Calculated properties

crystal  space group  system  functional  remark  result
Ge3 In4 O14 Si1  No. 166  -3% uniaxial strain along [1-100], other dimensions held  DFT-PBE  doubtful  direction-averaged hole mass mh (harmonic mean) 1.540 m0
Hg1 Mg1 Te3 Zn1  No. 21  -  DFT-PBEsol  -  mean atomic volume 31.8 Å³/atom